Calculated properties

## thermal ALD of TiSi2 on Si/Ti-terminated C54-TiSi2(131) (axes a < b < c) from TiCpCl3, then Si2Cl6, then H2, doses: 10 Pa for 2 s then 100 Pa for 10 s then 100 Pa for 10 s, with 5 s purges
a mean-field microkinetic model on r2SCAN+rVV10//rev-vdW-DF2 (worse than guessing on published processes) results
remark: this model missed its lab check; the model has no sink for the precursor's carbon, so any that stays limits growth; no growth of TiSi2, with solid SiC favoured; that may be false, as this functional puts deposition too far uphill
net areal density of Si atoms added per cycle at 200 °C: 0.00 atoms/nm²
net areal density of Ti atoms added per cycle at 200 °C: 0.00 atoms/nm²

## thermal ALD of Ti₅Si₃ on Si/Ti-terminated Ti₅Si₃(0001) using Ti(C₆H₆)₂, SiH₄ and H₂ in sequence, doses: 10 Pa for 2 s then 100 Pa for 10 s then 100 Pa for 10 s, with 5 s purges
a mean-field microkinetic model on r2SCAN+rVV10//rev-vdW-DF2 (worse than guessing on published processes) results
remark: this model missed its lab check; growth from the precursor alone may be false; the model has no sink for the precursor's carbon, so any that stays limits growth; no growth of Ti5Si3; that may be false, as this functional puts deposition too far uphill; the lack of growth may be false, as a ligand can't leave in the model
net areal density of Si atoms added per cycle at 100 °C: 0.00 atoms/nm²
net areal density of Ti atoms added per cycle at 100 °C: 0.00 atoms/nm²